When Ca₃VBr₈ in R3̄m, #166 is calculated with r2SCAN+U+rVV10, the average spin moment per V atom including induced moments is 3 μ_B.

We ran r2SCAN on Ca₂NiSn₃ in Cm, #8 and found that its real part ε_1 of the complex permittivity for 633 nm light is -0.63 and its absorptive part ε_2 of the complex permittivity for 633 nm light is 21.

When NaTl₂Br₃ in Immm, #71 is calculated with r2SCAN+rVV10 shifted to the HSE06 gap, the n_a(589 nm) is 2.11, the RI at 589 nm (along b) is 2.21 and the RI at 589 nm (along c) is 2.19.

We ran r2SCAN + spin-orbit coupling on SbNS in P2₁/c, #14 and found that its SOC-corrected r2SCAN band gap is 1.42 eV.

When TaFeCo2 in P4/mmm is calculated with r2SCAN, the stiffness matrix element C11 is 295 GPa, the stiffness matrix element C12 is 210 GPa, the stiffness matrix element C13 is 187 GPa, the stiffness matrix element C33 is 369 GPa, the stiffness matrix element C44 is 131 GPa and the stiffness matrix element C66 is 113 GPa.

We ran r2SCAN on CaCu₂GaF₈ in C2/m, #12 and found that its heat of formation is -2.64 eV atom⁻¹.

We ran r2SCAN on BaAuF₄ in I4/mcm, #140 and found that its average Bader charge of Ba is 1.75 e, its average Bader charge of Au is 1.16 e and its average Bader charge of F is -0.73 e.

We ran r2SCAN on PtO in P42/mmc and found that its incompressibility is 211 GPa.

When HfTa₃Ni₂ in Fmm2, #42 is calculated with r2SCAN, the reflectance at 450 nm is 53 %, the reflectance at 550 nm is 60 %, the reflectance at 633 nm is 61 % and the reflectance at 650 nm is 61 %.

We ran r2SCAN on Ca₂Ag₁₅In₂ in R3̄m, #166 and found that its Ca 3d contribution to N(E_F) in states per eV per Ca atom is 0.39, its Ag 4d contribution to N(E_F) in states per eV per Ag atom is 0.045, its In 5s contribution to N(E_F) in states per eV per In atom is 0.079 and its In 5p contribution to N(E_F) in states per eV per In atom is 0.81.

When Co₇(HPO₄)₄(PO₄)₂ in P1̄, #2 is calculated with r2SCAN+U, the total magnetic moment per atom is 0.00 μ_B/atom.

When the 121Sb Mössbauer spectrum of Cs2SrYbSb2 in P-4m2 is calculated with r2SCAN+rVV10, the isomeric shift of Sb referred to InSb is 1.23 mm/s, the antimony nuclear quadrupole coupling e²Qq is 3.02 mm/s, the main component V_zz of the EFG tensor at Sb is -6.88 ×10²¹ V/m² and the Sb-site field-gradient asymmetry parameter is 0.12.

When KNiAsCl₆ in P312, #149 is calculated with r2SCAN+U+rVV10, the volume is 26.4 A^3/atom.

When ZrNbSi in I4/mmm, #139 is calculated with r2SCAN, the average Bader volume of Zr is 15.5 Å^3, the average Bader volume of Nb is 16.3 Å^3 and the average Bader volume of Si is 22.5 Å^3.

We ran r2SCAN+rVV10 on Hg₂TaV₂S₆ in P1̄, #2 and found that its intraband plasma frequency is 2.14 eV, its Fermi-surface rms average of v_F is 3.44 ×10⁵ m/s, its λ × ρ_0 is 56.2 ×10⁻¹⁶ Ω m², its lowest Drude plasma frequency is 0.71 eV, its largest principal plasma frequency is 3.50 eV and its ρλ product along the best axis is 27.1 ×10⁻¹⁶ Ω m².

When Ac₃GeSe₂ in Immm, #71 is calculated with r2SCAN+rVV10, the interband contribution to ε_2 at 3 eV is 5.5 and the interband contribution to ε_2 at 5 eV is 7.6.

We ran r2SCAN on Ca₂AgAl in P2₁/m, #11 and found that its shear modulus μ is 13.9 GPa, its modulus of elasticity is 36.9 GPa, its transverse contraction ratio is 0.33, its density ρ is 3.20 g/cm³, its bulk modulus of elasticity is 35.9 GPa and its universal anisotropy is 1.2.

When C₂H₅N₃NaO₄PS in P1̄, #2 is calculated with r2SCAN+rVV10, the stiffness matrix element C45 is 3.2 GPa, the stiffness matrix element C46 is -1.2 GPa and the stiffness matrix element C56 is 0.4 GPa.

When C₁₃H₁₃N₃O₂S in P1̄, #2 is calculated with r2SCAN+rVV10 shifted to the HSE06 gap, the n_∞ is 1.80, the ion-clamped dielectric constant is 3.22, the index of refraction at 589 nm is 1.85, the optical anisotropy Δn in the long-wavelength limit is 0.372, the birefringence (λ = 589 nm) is 0.436 and the Abbe number is 18.

When NaTlFeBr5 in C2/c is calculated with r2SCAN+U+rVV10, the centroid of the occupied Br 4p PDOS (E_VBM = 0) is -1.55 eV.

We ran r2SCAN+rVV10 on RhSbBr₆ in C2, #5 and found that its main component V_zz of the EFG tensor at Rh is 1.02 ×10²¹ V/m², its Rh-site field-gradient asymmetry parameter is 0.60, its main component V_zz of the EFG tensor at Sb is 3.70 ×10²¹ V/m², its Sb-site field-gradient asymmetry parameter is 0.20, its absolute value of eQV_zz/h at the antimony nucleus is 48.5 MHz and its highest NQR transition frequency for Sb is 14.4 MHz.

We ran r2SCAN+rVV10 on RbKTe in Pnma, #62 and found that its Rb 4p orbital occupancy per atom is 6.0, its centroid of the occupied Rb 4p PDOS (E_VBM = 0) is -11.05 eV, its K 3p orbital occupancy per atom is 6.0, its centroid of the occupied K 3p PDOS (E_VBM = 0) is -13.55 eV, its Te 5s orbital occupancy per atom is 1.8 and its centroid of the occupied Te 5s PDOS (E_VBM = 0) is -8.82 eV.

We ran r2SCAN+U on GdFeO3 in Pnma and found that its shear modulus μ is 87.8 GPa, its modulus of elasticity is 228 GPa, its transverse contraction ratio is 0.30, its density ρ is 7.51 g/cm³, its bulk modulus of elasticity is 191 GPa and its universal anisotropy is 0.12. Experimentally, GdFeO3 (Pnma) has a density of 7.531 g/cm³ (single crystal, X-ray density, X-ray diffraction) and a bulk modulus of 182 GPa (GdFeO3-type perovskite, isothermal, from high-pressure compression).

When Tl₂Fe₂USe₄ in C2/m, #12 is calculated with r2SCAN, the calculated band gap with SOC is 0.00 eV.